Calculated properties

We ran r2SCAN meta-GGA on the Ba-Rh-Cu compound Ba2RhCu (Amm2) and found that its interband ε2 (0.5 eV) is 55, its interband ε2 (0.75 eV) is 34, its interband ε2 (1 eV) is 20, its interband ε2 (1.25 eV) is 16, its interband ε2 (1.5 eV) is 14 and its interband ε2 (2 eV) is 13.
We ran r2SCAN meta-GGA on the V-Cr-Fe compound V4Cr3Fe (P4/mmm) and found that its interband ε2 (3 eV) is 29 and its interband ε2 (5 eV) is 10.
We ran r2SCAN meta-GGA on Ta5CrRu4 (P4/mmm) and found that its interband ε2 (0.5 eV) is 58, its interband ε2 (0.75 eV) is 53, its interband ε2 (1 eV) is 43, its interband ε2 (1.25 eV) is 33, its interband ε2 (1.5 eV) is 29 and its interband ε2 (2 eV) is 26.
When MgPd3B (magnesium palladium boride) (Cc) is calculated with r2SCAN meta-GGA, the interband ε2 (0.5 eV) is 61, the interband ε2 (0.75 eV) is 43, the interband ε2 (1 eV) is 35, the interband ε2 (1.25 eV) is 28, the interband ε2 (1.5 eV) is 20 and the interband ε2 (2 eV) is 14.
We ran r2SCAN meta-GGA on ScPd4Ga (C2/m) and found that its interband ε2 (0.5 eV) is 28, its interband ε2 (0.75 eV) is 44, its interband ε2 (1 eV) is 36, its interband ε2 (1.25 eV) is 28, its interband ε2 (1.5 eV) is 21 and its interband ε2 (2 eV) is 18.
When VRh6Ga (P4/mmm) is calculated with r2SCAN meta-GGA, the interband ε2 (0.5 eV) is 89, the interband ε2 (0.75 eV) is 64, the interband ε2 (1 eV) is 68, the interband ε2 (1.25 eV) is 65, the interband ε2 (1.5 eV) is 63 and the interband ε2 (2 eV) is 54.
We ran r2SCAN meta-GGA on La4C5 (lanthanum carbide) (Pbam) and found that its interband ε2 (0.5 eV) is 29, its interband ε2 (0.75 eV) is 27, its interband ε2 (1 eV) is 16, its interband ε2 (1.25 eV) is 11, its interband ε2 (1.5 eV) is 10 and its interband ε2 (2 eV) is 8.3.
When Ba2CuGa4Ge3 (barium copper gallium germanide) (P-4m2) is calculated with r2SCAN meta-GGA, the interband ε2 (3 eV) is 17 and the interband ε2 (5 eV) is 6.8.